Calculated properties

## TiMoS4 in No. 187
optB88-vdW results
remark: doubtful
density of states within about 0.2 eV of the Fermi energy: 0.183 states/eV per atom

## TiTaNb2N4 in No. 156
r²SCAN results
density of states within about 0.2 eV of the Fermi energy: 0.331 states/eV per atom

## ordered Sn0.1Ge0.9 in No. 44, at 2 GPa
GGA-PBEsol results
remark: doubtful
density of states within about 0.2 eV of the Fermi energy: 0.022 states/eV per atom

## GaAl3As4 in P-3m1, -1.2% biaxial strain in the (11-20) plane
DFT-LDA results
density of states within about 0.2 eV of the Fermi energy: 0.292 states/eV per atom

## TiTaSiGe in No. 25
r2SCAN+rVV10 results
density of states within about 0.2 eV of the Fermi energy: 0.482 states/eV per atom

## MoReSe4 in No. 187, at 6 GPa
PBE+D3(BJ) results
density of states within about 0.2 eV of the Fermi energy: 0.468 states/eV per atom

## NbSe2, nanosheet, -1% uniaxial strain along the shortest lattice vector
GGA-PBE results
density of states within about 0.2 eV of the Fermi energy: 0.902 states/eV per atom
strain-induced change in total energy: 0.920 meV per atom
uniaxial stress as force per unit width (positive for tension): -0.786 N/m

## TiWC in No. 156, at 5 GPa
GGA-PBEsol results
density of states within about 0.2 eV of the Fermi energy: 0.341 states/eV per atom
Fermi-surface average of v_F: 2.233 10⁵ m/s

## NbVSe4 in No. 187, cell parameters taken from NbVS4
PBE+D3(BJ) results
density of states within about 0.2 eV of the Fermi energy: 0.657 states/eV per atom
spin polarization near E_F: -18.63 %
largest single-site spin moment (m_max): 0.718 Bohr magnetons

## LuCu2In in No. 225, cell parameters taken from LuAu2In
PBE+SOC results
density of states within about 0.2 eV of the Fermi energy: 0.400 states/eV per atom
Fermi-surface average of v_F: 7.044 10⁵ m/s

## MoNbN2 in No. 187, uniaxial [0001] strain of +1.6%, laterally clamped
GGA-PBE results
density of states within about 0.2 eV of the Fermi energy: 0.506 states/eV per atom
Fermi-surface average of v_F: 3.594 10⁵ m/s
strain-induced change in total energy: 4.797 meV per atom
applied uniaxial stress (σ > 0 for tension): 9.268 GPa

## B2 CuZn, -1.2% (110) biaxial strain
revTPSS results
density of states within about 0.2 eV of the Fermi energy: 0.243 states/eV per atom
Fermi-surface average of v_F: 12.96 10⁵ m/s

## Pt2Cu3 in No. 164
r²SCAN results
remark: doubtful
density of states within about 0.2 eV of the Fermi energy: 0.655 states/eV per atom

## PdAuAg6 in No. 123, uniaxial strain ε = -2% along [001]
r²SCAN results
density of states within about 0.2 eV of the Fermi energy: 0.219 states/eV per atom
strain-induced change in total energy: 0.761 meV per atom
applied uniaxial stress (σ > 0 for tension): -0.853 GPa

## Sr2RuNbO6 in No. 123, +1.6% (110) biaxial strain
GGA-PBE results
density of states within about 0.2 eV of the Fermi energy: 0.243 states/eV per atom
spin polarization near E_F: -44.44 %
largest single-site spin moment (m_max): 0.887 Bohr magnetons
strain-induced change in total energy: 5.718 meV per atom
average of the two in-plane principal stresses (tension taken as positive): 4.480 GPa

## ScB3N4 in No. 187
PBE+D3(BJ) results
density of states within about 0.2 eV of the Fermi energy: 0.266 states/eV per atom